Computed values

1. quartz (silicon dioxide) (#154), Sn_Si, charge -1, spin 1/2, about C1 symmetry, nucleus: O with 1 Si at 1.59 Å and 1 Sn at 2.07 Å, 2.07 Å from the atom with the most spin: r2SCAN on HSE06 geometries (remark: a lower, rearranged state exists) quadrupole coupling eQVzz/h of ¹⁷O 3.53 MHz, net spin on the atom (in its Voronoi cell) 0.189 electrons
2. IGZO (InGaZnO₄) (#10), Li_Zn-Si_Ga complex, Ga and Zn ordered in rows, charge +1, spin 1/2, about C1 symmetry, nucleus: O with 1 Ga at 1.92 Å, 1 Li at 2.02 Å and 1 Zn at 2.03 Å, with the most spin: r2SCAN on HSE06 geometries quadrupole coupling eQVzz/h of ¹⁷O -11.7 MHz, net spin on the atom (in its Voronoi cell) 0.750 electrons
3. α-aluminium oxide (#167), As_Al, charge -1, spin 1/2, about C3 symmetry, nucleus: O with 3 Al at 1.82 to 1.92 Å and 1 As at 1.98 Å, 1.98 Å from the atom with the most spin, mean of 3 alike: r2SCAN on HSE06 geometries quadrupole coupling eQVzz/h of ¹⁷O 1.69 MHz, net spin on the atom (in its Voronoi cell) 0.030 electrons
4. m-hafnium dioxide, Niᵢ, charge +1, spin 1/2, about Ci symmetry, nucleus: O with 1 Ni at 1.98 Å and 3 Hf at 2.09 to 2.17 Å, 1.98 Å from the atom with the most spin, mean of 2 alike: r2SCAN on HSE06 geometries quadrupole coupling eQVzz/h of ¹⁷O -2.10 MHz, net spin on the atom (in its Voronoi cell) 0.040 electrons
5. HfSiO4 (I41/amd), vacancy of O next to a vacancy of O, charge +1, spin 1/2, about C2v symmetry, nucleus: O with 1 Si at 1.65 Å and 2 Hf at 2.10 to 2.25 Å, 3.81 Å from the atom with the most spin, mean of 2 alike: r2SCAN on HSE06 geometries (remark: the sign means little, as η is near 1) quadrupole coupling eQVzz/h of ¹⁷O 3.22 MHz
6. HfZrO4 (Pc), interstitial O next to interstitial O, polar orthorhombic phase, Hf and Zr in alternate (001) planes, charge -1, spin 1/2, about C1 symmetry, nucleus: O with 1 O at 1.43 Å, 1 Hf at 2.09 Å and 2 Zr at 2.14 to 2.82 Å, part of the defect, 2.75 Å from the atom with the most spin: r2SCAN on HSE06 geometries (remark: this charge is never the stable one) quadrupole coupling eQVzz/h of ¹⁷O -18.5 MHz, net spin on the atom (in its Voronoi cell) -0.001 electrons
7. beta-gallia (#12), v_Ga, charge 0, spin 1/2, on the Ga site with 4 O at a mean 1.84 Å, about C1 symmetry, nucleus: O with 1 O at 1.31 Å and 1 Ga at 1.99 Å, 1.31 Å from the atom with the most spin: r2SCAN on HSE06 geometries (remark: this charge is never the stable one) quadrupole coupling eQVzz/h of ¹⁷O -13.7 MHz, net spin on the atom (in its Voronoi cell) 0.376 electrons
8. 4H-silicon carbide, Oᵢ, 4H polytype, charge -1, spin 1/2, about Cs symmetry, nucleus: O with 1 C at 1.41 Å and 2 Si at 1.63 to 2.01 Å, part of the defect, 1.63 Å from the atom with the most spin: r2SCAN on HSE06 geometries (remark: this charge is never the stable one; probably depends on the cell's size) quadrupole coupling eQVzz/h of ¹⁷O -8.69 MHz, net spin on the atom (in its Voronoi cell) 0.009 electrons
9. argutite (germanium oxide), v_Ge, charge -2, spin 1, about Ci symmetry, nucleus: O with 2 Ge at 1.90 Å, with the most spin, mean of 2 alike: HSE06 (remark: the sign means little, as η is near 1) quadrupole coupling eQVzz/h of ¹⁷O -13.3 MHz, field-gradient asymmetry η 0.91
10. monoclinic zirconium oxide, Oᵢ, charge +1, spin 1/2, about C1 symmetry, nucleus: O with 1 O at 1.36 Å and 3 Zr at 2.19 to 2.79 Å, part of the defect and with the most spin: r2SCAN on HSE06 geometries (remark: this charge is never the stable one; the sign means little, as η is near 1) quadrupole coupling eQVzz/h of ¹⁷O 13.6 MHz
11. wurtzite zinc(II) oxide (#186), In_Zn-v_Zn complex, charge 0, spin 1/2, about C1 symmetry, nucleus: O with 4 Zn at 1.96 to 1.99 Å, 3.01 Å from the atom with the most spin: r2SCAN on HSE06 geometries quadrupole coupling eQVzz/h of ¹⁷O -0.61 MHz, net spin on the atom (in its Voronoi cell) 0.041 electrons
12. Si2N2O (Cmc21), Zn on Si's site, charge 0, spin 1, about C1 symmetry, nucleus: O with 2 Si at 1.61 to 1.64 Å, 2.66 Å from the atom with the most spin: r2SCAN on HSE06 geometries quadrupole coupling eQVzz/h of ¹⁷O -4.89 MHz, net spin on the atom (in its Voronoi cell) 0.020 electrons
13. hexagonal lanthanum(III) oxide, v_O, charge +1, spin 1/2, on the O site with 6 La at a mean 2.73 Å, about D3d symmetry, nucleus: O with 6 La at 2.69 to 2.76 Å, 5.11 Å from the atom with the most spin, mean of 2 alike: r2SCAN on HSE06 geometries quadrupole coupling eQVzz/h of ¹⁷O 0.49 MHz, net spin on the atom (in its Voronoi cell) 0.000 electrons
14. magnesia (MgO) (#225), v_O, charge +1, spin 1/2, about Oh symmetry, nucleus: O with 6 Mg at 2.08 to 2.14 Å, 2.08 Å from the atom with the most spin, mean of 12 alike: r2SCAN on HSE06 geometries quadrupole coupling eQVzz/h of ¹⁷O -0.60 MHz, net spin on the atom (in its Voronoi cell) 0.020 electrons
15. rutile titania, Al_Ti-v_O complex, charge +2, spin 1/2, about C1 symmetry, nucleus: O with 2 Ti at 1.89 to 2.07 Å and 1 Al at 1.90 Å, 2.57 Å from the atom with the most spin: r2SCAN on HSE06 geometries quadrupole coupling eQVzz/h of ¹⁷O -1.88 MHz, net spin on the atom (in its Voronoi cell) 0.050 electrons
16. wurtzite AlN (P63mc), O on N's site next to interstitial H, charge +1, spin 1/2, about Cs symmetry, nucleus: O with 4 Al at 1.93 to 1.98 Å, part of the defect, 2.32 Å from the atom with the most spin: r2SCAN on HSE06 geometries (remark: this charge is never the stable one) quadrupole coupling eQVzz/h of ¹⁷O 0.37 MHz, net spin on the atom (in its Voronoi cell) 0.024 electrons
17. zirconium orthosilicate (ZrSiO₄) (#141), N_O, charge 0, spin 1/2, about Cs symmetry, nucleus: O with 1 Si at 1.62 Å and 2 Zr at 2.13 to 2.27 Å, 2.81 Å from the atom with the most spin, mean of 2 alike: DD-PBE0 on HSE06 geometries (remark: the sign means little, as η is near 1) quadrupole coupling eQVzz/h of ¹⁷O -2.65 MHz